compound; space group; case; method; remark; result
C substituting for one Si atom at a depth of 0.4 Å in Sc-terminated ScSi(010); -; axes c < a < b; r2SCAN+rVV10 on rescaled rev-vdW-DF2 geometries; "the same calculation in rev-vdW-DF2 missed its lab check on pure metals; reference state: run without spin, though it may be magnetic"; segregation energy (from the like site 5.4 Å deep, negative if this site is favored) 0.01 eV
Hf; P63/mmc; (0001) intrinsic stacking fault of type I2 with an He interstitial; r²SCAN; not checked against measurements; segregation energy (on the lowest site in the fault, negative if bound) -0.376 eV
InAs; F-43m; P substituting for As at the (110) antiphase boundary, after in-plane rigid-body translation from the ideal configuration, in the 0 charge state; r²SCAN; not checked against measurements; "segregation energy (on the site nearest the fault plane, negative if bound) 0.012 eV; segregation energy (on the lowest site near the fault, negative if bound) -0.015 eV"
Ge; Fd-3m; interstitial Na at the coherent twin boundary on (111), charge +1; HSE06 on r2SCAN geometries (VASP); not checked against measurements; segregation energy (on the lowest site in the fault, negative if bound) -0.542 eV
SiC; P63mc; He occupying an interstitial site at a (4,1) stacking fault lying in the (0001) plane, 4H stacking, Zhdanov indices ordered towards the Si face, total charge 0 e; HSE06 on r2SCAN geometries (VASP); not checked against measurements; segregation energy (on the lowest site in or beside the fault, negative if bound) -0.009 eV
InN; P63mc; Mn solute atom at an In lattice site near the I1 SF on (0001), charge state -1; PBEsol on r2SCAN geometries; "not checked against measurements; the charge may not stay on the guest"; "segregation energy (on the site nearest the fault plane, negative if bound, from the side of the polar fault on which the guest's energy is lower) 0.068 eV; segregation energy (on the lowest site near the fault, negative if bound, from the side of the polar fault on which the guest's energy is lower) 0.004 eV"
Cu; Fm-3m; Pd substituting for Cu at the (111) coherent twin boundary; r²SCAN; not checked against measurements; "segregation energy (on the site nearest the fault plane, negative if bound) 0.001 eV; segregation energy (on the lowest site near the fault, negative if bound) -0.001 eV"
GaP; F-43m; Al substituting for Ga at the (111) coherent twin boundary, ortho-twin, in the 0 charge state; HSE06 on r2SCAN geometries (VASP); not checked against measurements; "segregation energy (on the site nearest the fault plane, negative if bound) 0.000 eV; segregation energy (on the lowest site near the fault, negative if bound) -0.008 eV"
AlN; P63mc; B on Al's site at the I1 stacking fault on (0001), charge 0; HSE06 on r2SCAN geometries; not checked against measurements; "segregation energy (on the site nearest the fault plane, negative if bound) 0.071 eV; segregation energy (on the lowest site near the fault, negative if bound) -0.003 eV"
Al; Fm-3m; Cd substituting for Al at the (111) coherent twin boundary; r2SCAN (VASP); not checked against measurements; segregation energy (on the site nearest the fault plane, negative if bound) -0.027 eV
Ru; P63/mmc; Ni substituting for Ru at the (10-11) coherent twin boundary; PBEsol on r2SCAN geometries; not checked against measurements; segregation energy (on the tighter site in the fault plane, negative if bound) -0.435 eV
Rh; Fm-3m; substitutional Se on the Rh site at the (111) intrinsic stacking fault; r²SCAN; not checked against measurements; segregation energy (on the site nearest the fault plane, negative if bound) -0.141 eV
AlNi; Pm-3m; Cr substituting for Al at the (110) antiphase boundary, R = 1/2[1-11], after in-plane sliding away from the ideal structure; r²SCAN; not checked against measurements; segregation energy (on the site nearest the fault plane, negative if bound) -0.096 eV
substitutional Sn at the Ni site 0.5 Å below the Ni/Si-terminated NiSi(111) surface; -; indexed with b < a < c; BEEF-vdW on rescaled rev-vdW-DF2 geometries; "the same calculation in rev-vdW-DF2 missed its lab check on pure metals; a host atom moved far off its site; reference state: metastable, as a structure with a displaced host atom lies over 1 eV lower"; segregation energy (from the like site 4.0 Å deep, negative if this site is favored) -3.14 eV
CdTe; F-43m; Sc on Cd's site at the intrinsic stacking fault on (111), charge +1; PBEsol on r2SCAN geometries; not checked against measurements; segregation energy (on the site nearest the fault plane, negative if bound, from the side of the polar fault on which the guest's energy is lower) -0.029 eV
AlRu; Pm-3m; Mn substituting for Ru at the (110) antiphase boundary, R = 1/2[1-11], after in-plane sliding away from the ideal structure; PBEsol on r2SCAN geometries; not checked against measurements; "segregation energy (on the site nearest the fault plane, negative if bound) 0.151 eV; segregation energy (on the lowest site near the fault, negative if bound) -0.050 eV"
CdS; P63mc; Te substituting for S at the I2 intrinsic stacking fault on (0001), charge state 0; HSE06 on r2SCAN geometries; not checked against measurements; segregation energy (on the site nearest the fault plane, negative if bound) -0.027 eV
Co/Si-terminated CoSi(100) with one Si atom 0.6 Å below the surface replaced by Ag; -; Ag moves off-site on relaxation; rev-vdW-DF2; this method missed its lab check on pure metals; segregation energy (from the like site 4.4 Å deep, negative if this site is favored) -0.96 eV
C; Fd-3m; substitutional Ga on the C site at the (111) intrinsic stacking fault, charge state -1; PBEsol on rescaled r2SCAN geometries (VASP); not checked against measurements; segregation energy (on the site nearest the fault plane, negative if bound) -0.584 eV
Ru substituting for one Co atom at a depth of 0.7 Å in Si-terminated CoSi2(111); -; -; r2SCAN+rVV10 on rescaled rev-vdW-DF2 geometries; "the same calculation in rev-vdW-DF2 missed its lab check on pure metals; the thin clean slab is slightly more stable with its upper planes slid; reference state: a whole plane shifted sideways, so it may depend on the slab's size"; segregation energy (from the like site 3.8 Å deep, negative if this site is favored) -0.38 eV
Pt; Fm-3m; boron interstitial at an intrinsic-type stacking fault with (111) fault plane; RPBE on r2SCAN geometries; not checked against measurements; segregation energy (on the lowest site in the fault, negative if bound) -0.223 eV
AlAs; F-43m; substitutional Ge on the Al site at the (111) intrinsic stacking fault, charge state +1; r²SCAN; not checked against measurements; "segregation energy (on the site nearest the fault plane, negative if bound, from the side of the polar fault on which the guest's energy is lower) 0.039 eV; segregation energy (on the lowest site near the fault, negative if bound, from the side of the polar fault on which the guest's energy is lower) 0.014 eV"
Si; Fd-3m; Sb on Si's site at the intrinsic stacking fault on (111), charge +1; HSE06 on r2SCAN geometries (VASP); "not checked against measurements; may be wrong, to judge by measurements"; segregation energy (on the site nearest the fault plane, negative if bound) -0.039 eV
BAs; F-43m; Ge on As's site at the coherent twin boundary on (111), a rotation twin, charge -1; PBEsol on rescaled r2SCAN geometries (VASP); "not checked against measurements; uncertain by about 0.005 eV from the potential step across the fault"; segregation energy (on the site nearest the fault plane, negative if bound, from the side of the polar fault on which the guest's energy is lower) -0.017 eV